First-principles data

When YMn6GaGe5 (P-6m2) is calculated with r2SCAN meta-GGA, the per-atom electron population of the occupied Ga(4p) states is 2.3, the occupied Ga 4p band centre relative to E$_F$ is -3.64 eV, the per-atom electron population of the occupied Ge(4s) states is 1.4, the occupied Ge 4s band centre relative to E$_F$ is -8.90 eV, the per-atom electron population of the occupied Ge(4p) states is 3.0 and the occupied Ge 4p band centre relative to E$_F$ is -3.38 eV.
When BaLa$_8$Co$_4$ (I4/m, tetragonal) is calculated with r2SCAN meta-GGA, the incompressibility is 29 GPa.
When K$_2$GeVF$_6$ (P-1, triclinic) is calculated with r²SCAN+U, the net magnetization is 0.30 μB per atom.
We ran r2SCAN meta-GGA on Ba$_2$EuSbO$_6$ (Fm-3m, cubic) and found that its density of states effective mass for electrons is 3.2 m₀, its effective conduction band density of states (300 K) is 1.4e+20 cm⁻³, its E(next same-spin CB) − E(lowest CB) is 4.22 eV, its separation between the spin-up and spin-down conduction band minima is 3.70 eV, its effective mass of holes is 2.3 m₀ and its effective hole mass for density of states calculations is 3.5 m₀.
When C$_{12}$N$_2$Br$_2$F$_8$ (P2$_1$/c, monoclinic) is calculated with r²SCAN+rVV10 shifted to the HSE06 gap, the zero-frequency electronic refractive index is 1.93, the high-frequency dielectric constant ε$_∞$ is 3.74, the refractive index n (λ = 589 nm) is 2.13, the optical anisotropy Δn in the long-wavelength limit is 0.924, the refractive-index anisotropy at 589 nm is 1.311 and the energy at which direct absorption first reaches 1 per micrometre is 2.92 eV.
We ran r2SCAN meta-GGA on ZrNiGe (P2$_1$/m, monoclinic) and found that its ρ × λ (worst axis) is 87.3 ×10⁻¹⁶ Ω m².
We ran r2SCAN meta-GGA on Y$_2$Pt$_4$InGe$_3$ (P-4m2, tetragonal) and found that its ρ × λ (worst axis) is 15.5 ×10⁻¹⁶ Ω m².
When Ta6CrRh (I4/mmm) is calculated with r2SCAN meta-GGA, the N(E$_F$) is 0.59 per eV per atom.
When Tl$_5$GaBr$_6$ (C2/m, monoclinic) is calculated with r²SCAN+rVV10, the per-atom electron population of the occupied Br(4p) states is 5.3 and the normalized first moment of the occupied Br 4p projected density of states about the VBM is -2.30 eV.
When SrPd$_2$Sn (R-3m, rhombohedral) is calculated with r2SCAN meta-GGA, the modulus of elasticity in shear is 26.6 GPa, the E is 69.8 GPa, the Poisson ratio (ν) is 0.31, the crystal density is 7.24 g cm⁻³, the bulk modulus is 55.9 GPa and the elastic anisotropy index Aᵁ is 1.4.
When Ti$_4$Ta$_2$Nb$_2$Mo (P-1, triclinic) is calculated with r2SCAN meta-GGA, the avg. Bader charge (Ti) is 0.86 e, the avg. Bader charge (Ta) is -0.54 e, the avg. Bader charge (Nb) is -0.48 e and the avg. Bader charge (Mo) is -1.42 e.
We ran r2SCAN meta-GGA on HfZrCSb (P6$_3$mc, hexagonal) and found that its interband part of Im ε(ω) at a photon energy of 0.5 eV is 34, its interband part of Im ε(ω) at a photon energy of 0.75 eV is 35, its interband part of Im ε(ω) at a photon energy of 1 eV is 27, its interband part of Im ε(ω) at a photon energy of 1.25 eV is 23, its interband part of Im ε(ω) at a photon energy of 1.5 eV is 24 and its interband part of Im ε(ω) at a photon energy of 2 eV is 18.